First-principles data

Formula & Space group & Case & Method & Formation energy [eV per atom] \\
\hline
ordered CrAs0.5P0.5 & P2_1/m, monoclinic & no spin & r²SCAN & -0.21 \\
Cu4ZnO3 & P1 & - & r²SCAN & -0.73 \\
Be2CN2O & Pmc2_1, orthorhombic & - & r²SCAN & -1.36 \\
SiTa4 & P2/c, monoclinic & - & r²SCAN & -0.33 \\
Al2B4CrMn3 & Pmm2, orthorhombic & - & r²SCAN & -0.38 \\
SeSiTe & P2_1/c, monoclinic & - & r²SCAN+rVV10 & -0.28 \\
O3RuSi & C2/c, monoclinic & no spin & r²SCAN & -1.76 \\
AuMgTi2 & P2_1/m, monoclinic & - & r²SCAN & -0.27 \\